Simulation summary

GaF₃(011̄2) at its fivefold site, reaction Ga* + 3 F* + 2 SiI4(g) → Ga vacancy + GaFI2(g) + 2 SiFI3(g) at a top Ga atom (originally bonded to 5 F), surface area of 2.01 nm² per cell / ωB97M-V//r2SCAN+rVV10 (remark: r2SCAN+rVV10 missed its lab check on which materials etch) / net reaction energy per atom removed 2.20 eV
crystalline CuCl₂ (space group C2/m), etch reaction CuCl2(s) + 2 NH3(g) → CuCl2(NH3)2(g) / rev-vdW-DF2//r2SCAN+rVV10 (remark: only r2SCAN+rVV10 has a lab check's verdict) / net reaction energy per atom removed -0.42 eV